DFT results

Q: What does r2SCAN give for the (100) face of tetragonal Ta2N3 (tantalum nitride) [P-4m2, no. 115]?
A: The surface energy is 1.98 J/m2.

Task: estimate the r2SCAN result for monoclinic ordered HfGa0.5Al0.5 [C2/m, no. 12].
Answer: magnetic moment 0.00 μB per atom